First-principles data

HfSnS2Se2, ultrathin sheet, uniaxial strain ε_xx = +1.5%, x ∥ shortest lattice vector | DFT (r2SCAN) (remark: doubtful) | E_vac − E_VBM 6.35 eV
Sb2SeTe2, ultrathin sheet | DFT (PBEsol) (remark: doubtful) | E_vac − E_VBM 5.46 eV
ordered VS1.5Se0.5, ultrathin sheet | r2SCAN+rVV10 (remark: doubtful) | E_vac − E_VBM 5.98 eV
As2Te3, sheet, +0.75% uniaxial strain along a shortest lattice vector | DFT (PBE) | E_vac − E_VBM 4.66 eV
ordered GaTeCl0.5I0.5, ultrathin sheet, +3% in-plane biaxial strain | HSE03 (remark: doubtful) | E_vac − E_VBM 6.73 eV
ordered Sn0.5Ge0.5O2, ultrathin sheet | hybrid DFT (HSE06) | E_vac − E_VBM 9.73 eV
CoCrCl6, ultrathin sheet, uniaxial strain ε_xx = +4%, x ∥ shortest lattice vector | DFT (PBEsol) | E_vac − E_VBM 6.44 eV
H3OBr, ultrathin sheet | hybrid DFT (HSE06) | E_vac − E_VBM 8.32 eV
Hg2CrO4, sheet, on the lattice of Hg2MoO4 | DFT (r2SCAN) (remark: doubtful) | E_vac − E_VBM 7.69 eV
AlN, sheet | DFT (PBE) | E_vac − E_VBM 5.32 eV
ScBiSe2Te, ultrathin sheet | DFT (PBEsol) (remark: doubtful) | E_vac − E_VBM 6.19 eV
SnO (tin monoxide), ultrathin sheet | HSEsol | E_vac − E_VBM 6.08 eV
HfSn3S8, ultrathin sheet | DFT-LDA | E_vac − E_VBM 6.80 eV
W3SSe5, ultrathin sheet | DFT (PBE) (remark: doubtful) | E_vac − E_VBM 5.07 eV
ordered WS1.5Se0.5, ultrathin sheet | rSCAN (remark: doubtful) | E_vac − E_VBM 6.00 eV
SnSSe, sheet | DFT (PBEsol) (remark: doubtful) | E_vac − E_VBM 6.00 eV
ZrS2 (zirconium disulfide), ultrathin sheet | MS2 | E_vac − E_VBM 6.77 eV
ordered Hf0.5Zr0.5Si0.5Ge0.5Te4, ultrathin sheet, uniaxial strain ε_xx = +1%, x ∥ shortest lattice vector | optB88-vdW | E_vac − E_VBM 4.37 eV
ordered W0.5Mo0.5S2, ultrathin sheet, lattice parameters set to WMoSe4 values | DFT (PBEsol) | E_vac − E_VBM 5.60 eV
ordered PbS0.75Se0.25, ultrathin sheet | hybrid DFT (HSE06) (remark: doubtful) | E_vac − E_VBM 4.49 eV
HfSeTe, ultrathin sheet, +3.6% in-plane biaxial strain | DFT (r2SCAN) | E_vac − E_VBM 5.31 eV
MoSe2 (molybdenum diselenide), ultrathin sheet | rSCAN | E_vac − E_VBM 5.60 eV
Bi2GaSbTe6, ultrathin sheet | DFT (PBE) | E_vac − E_VBM 5.12 eV
Sn3Se4S2, sheet, +1% uniaxial strain in its plane, at right angles to a shortest lattice vector | DFT (PBE) | E_vac − E_VBM 6.27 eV
HfS2 (hafnium disulfide), ultrathin sheet, lattice parameters set to PtS2 values | DFT (PBEsol) | E_vac − E_VBM 6.15 eV
GeTe (germanium telluride), ultrathin sheet | HSE06@PBE | E_vac − E_VBM 4.38 eV
GeBiInTe4, ultrathin sheet | DFT (PBE) (remark: doubtful) | E_vac − E_VBM 5.17 eV
Ga6Se5S, sheet | rev-vdW-DF2 (remark: doubtful) | E_vac − E_VBM 6.03 eV
ordered W0.5Mo0.5Se2, ultrathin sheet | DFT (PBE) | E_vac − E_VBM 5.22 eV
MoS2 (molybdenum disulfide), ultrathin sheet | HSE03 | E_vac − E_VBM 6.20 eV
ordered MoS0.5Se1.5, ultrathin sheet | optB86b-vdW (remark: doubtful) | E_vac − E_VBM 5.83 eV
ordered GeSe0.5S0.5, ultrathin sheet | HSEsol | E_vac − E_VBM 4.60 eV